Simulation summary

Compound, Case, Functional, Remark, Result
AlH(CH3)* → Al(CH3)* + H* on Al/Ru-terminated RuAl(110), -, optB88-vdW//rev-vdW-DF2, this method puts whole depositions too far uphill, ΔE of reaction with adsorbates at infinite separation 0.11 eV
the reaction HCOOH* → CHOH* + O* on Ru(10-15) precovered with 8.9 CO per nm², 1.35 nm² cell, optB88-vdW//rev-vdW-DF2, "not checked against measurements; the layer rearranges into a higher form than its reference, and a lower one may exist; the search may have missed a lower arrangement of the layer", ΔE of reaction with adsorbates at infinite separation 0.39 eV
"Si2H6* → SiH3SiH2* + H* on Br-precovered, Si-terminated NbSi2(10-12) (6.5 Br/nm²)", lateral cell area: 1.53 nm², rev-vdW-DF2, "not checked against measurements; the surface itself rearranges; an adsorbed state may be short-lived; the layer rearranges into a higher form than its reference, and a lower one may exist", ΔE of reaction with adsorbates at infinite separation -0.46 eV
β-Si3N4(0001) with surface densities of 6.0 NH2/nm² and 6.0 NH/nm², "etch step (*N)2(*NH)SiF + HF(g) → (*N)2SiF2···*NH2 (HF adding across the Si-N back bond (to *NH), with a neighbouring group of the surface as the proton's relay), A = 1.50 nm² per surface cell", rev-vdW-DF2//r²SCAN+rVV10, not checked against measurements; other bonds change too, reaction energy from the separated reactants to the product 0.16 eV
"Cl atom transfer from adsorbed Al(CH3)Cl2 to the Al-terminated NiAl(100) surface, leaving Al(CH3)Cl*", -, r²SCAN+rVV10//rev-vdW-DF2, this method puts whole depositions too far uphill, ΔE of reaction with adsorbates at infinite separation 0.05 eV
reaction Ir(C2H4)2(Cp)* → Ir(C2H4)(Cp)* + C2H4* on Ir(100), -, RPBE//rev-vdW-DF2, "this method puts whole depositions too far uphill; an adsorbate's ring lies on the surface, and has nearly left its metal", ΔE of reaction with adsorbates at infinite separation -2.88 eV
"H atom transfer from adsorbed CH3C(CH2)CH3 to the Al-terminated Ni2Al3(10-11) surface, leaving CH3C(CH2)CH2*", -, rev-vdW-DF2, not checked against measurements, ΔE of reaction with adsorbates at infinite separation -0.11 eV
the reaction AlH(CH3)2* → Al(CH3)2* + H* on Al-terminated γ-TiAl(110) precovered with 4.4 N(CH3)2 per nm², 1.37 nm² cell, RPBE//rev-vdW-DF2, "this method puts whole depositions too far uphill; the layer rearranges into a higher form than its reference, and a lower one may exist; an adsorbed state may be short-lived", ΔE of reaction with adsorbates at infinite separation -1.12 eV
"H loss from cyclo[C(CO)CHCHCHCH]* to the surface, giving cyclo[C(CO)CCHCHCH]* + H*, on Pt(111)", -, optB88-vdW//rev-vdW-DF2, not checked against measurements, ΔE of reaction with adsorbates at infinite separation 0.66 eV
surface reaction Ni(CH2CHCH2)(ads) + H(ads) → Ni(ads) + CH3CHCH2(ads) on Ni(111), -, r²SCAN+rVV10//rev-vdW-DF2, this method puts whole depositions too far uphill, ΔE of reaction with adsorbates at infinite separation 0.25 eV
slab of Ge(110) whose top-layer atoms are each capped with one H, "etch step F2(g) → 2 F (together on the site's own Ge), with the surface's Ge-Ge (the named bond) and Ge-F parted, and Ge-F formed (the first reaction of F2 near the Ge-Ge back bond of (*Ge)(*GeH)2GeF), 1.36 nm² slab model", HSE06-D3(BJ)//r²SCAN+rVV10, not checked against measurements, reaction energy from separated reactants to product -5.93 eV
(001) CuCl2 surface, "ligand transfer Cl* + Sn(acac)2 → acac* + SnCl(acac), which hands acac to a top Cu atom (originally bonded to 4 Cl), A = 1.67 nm² per surface cell", rev-vdW-DF2//r²SCAN+rVV10, not checked against measurements; a lower magnetic state may exist; its electronic state is in doubt; the product has a lower form, energy of reaction between the separated reactants and the separated products 1.73 eV
the reaction Hf(CH3O)(MeCp)2(CH3)(NH3)* → Hf(CH3O)(MeCp)2(CH3)* + NH3* on Hf/N-terminated HfN(100), -, r²SCAN+rVV10//rev-vdW-DF2, this method puts whole depositions too far uphill, ΔE of reaction with adsorbates at infinite separation -0.07 eV
formation of Ta(CH3OH)(CH3O)4(NH2)* from Ta(CH3O)5(NH3)* on the N-terminated (10-11) facet of ε-phase TaN, -, rev-vdW-DF2, this method puts whole depositions too far uphill, ΔE of reaction with adsorbates at infinite separation 0.57 eV
α-cristobalite SiO2(101) with 4.9 single silanols per nm², "reaction O-AlMeCl* + NH3 → O-AlMe(NH2)* + HCl (co-reactant's ligand exchange; following O-H* + AlMe2Cl → O-AlMeCl* + CH4; the grafted Al is bonded to one O and one OH of the surface), 1.63 nm² cell", r²SCAN+rVV10, not checked against measurements, E(separated products) − E(separated reactants) at the best site found 0.81 eV
"Rh(CH2CHCH2)(CH2CHCH)(ads) → Rh(CH2CHCH2)(ads) + CH2CHCH(ads) on RhAl(110) (Al/Rh termination, Al precoverage 11.9 nm⁻²)", lateral cell area: 1.01 nm², r²SCAN+rVV10//rev-vdW-DF2, this method puts whole depositions too far uphill, ΔE of reaction with adsorbates at infinite separation -1.50 eV